First-principles data

one F atom replacing one O atom in a-InGaZnO$_4$ at a reduced density of 5.24 g/cm³, at an O site originally bonded to Ga at 1.82 Å, Ga at 1.89 Å, Zn at 2.03 Å by HSE06 (relaxed in HSE06) (remark: a learned potential made the glass; not checked against measurements; one site in one model) -> reaction energy for filling the oxygen vacancy with ½F$_2$ (charge state 0 → +1, Fermi level at the CBM, negative if favorable) -4.68 eV, reaction energy for filling the oxygen vacancy with ½F$_2$ (charge state +2 → +1, Fermi level at the CBM, negative if favorable) -4.30 eV